Calculated properties

tetragonal ZrRuPdGa (I-4m2), V_Ru^{0} defect, relative to the pure elements, supercell of 32 atoms by r2SCAN-L (remark: doubtful: it includes the strain energy of another functional's geometry) -> E_f 1.07 eV
rhombohedral In5Ga2P6As (R3m), Cd_Ga defect (next to 4 P), 1 of 6 replaced by vdW-DF3-opt1 -> calculated HOMO-LUMO gap 0.000 eV
monoclinic Hg7ZnSe3Te5 (Cm), V_Hg^{0} defect (site 4 of 7), relative to the pure elements, supercell of 48 atoms by BEEF-vdW (remark: doubtful: it includes the strain energy of another functional's geometry) -> E_f 0.47 eV
orthorhombic Au4Si (C222_1) by DFT-r2SCAN -> volume per atom 18.3 Å3/atom
tetragonal AgCu15Al4 (P4/mmm) by r2SCAN+rVV10 -> mean density of states in a window of roughly ±0.4 eV centred on E_F 0.299 states/eV per atom
HgPb2Br4 (C2/m), (001) surface, 14.4 Å film by SOGGA (remark: doubtful: it includes the strain energy of another functional's geometry) -> E_surf 0.13 J/m^2
hexagonal VRh3(0001) surface (P6_3/mmc), film 6.4 angstroms in thickness by DFT-HSE06 -> calculated E_g 0.00 eV
monoclinic Mg2HgSe3(010) surface (Cc), film 19.1 angstroms in thickness by DFT-PBEsol -> electron affinity 4.56 eV
Y3Cu4Si2 (C2/m) by r2SCAN+SOC -> volume per atom 18.5 Å3/atom
tetragonal Ti4Ag3(110) surface (I4/mmm), film 4.1 angstroms in thickness by r2SCAN+rVV10 -> calculated E_g 0.00 eV
chalcopyrite GaAlAs2 (I-42d), (110) surface, 14.0 Å film by DFT-HSE06 -> E_surf 0.76 J/m^2
cubic Y6In2C (Fm-3m), N_C defect, 1 of 4 replaced by DFT-r2SCAN -> mean density of states in a window of roughly ±0.4 eV centred on E_F 0.709 states/eV per atom
K2Ag2GeS4 (Fddd), (001) surface, 15.5 Å film by DFT-HSE06 -> calculated E_g 3.08 eV
rhombohedral ZnSiO3 (R3m), In_Zn defect, 1 of 7 replaced by DFT-r2SCAN -> lattice parameter along the a axis 3.157 Å, lattice parameter c 16.77 Å, mean dopant-site bond length (CN = 6) 2.173 Å, relative variation of the volume per atom 2.766 %
ScCuSe2 (P3m1), (11-20) surface, 15.5 Å film by DFT-HSE06 -> valence band maximum below the vacuum level 5.41 eV
hexagonal Y3InN2 (P6_3/mmc), Y_i^{0} defect, periodic cell with 36 atoms by DFT-r2SCAN -> mean density of states in a window of roughly ±0.4 eV centred on E_F 0.292 states/eV per atom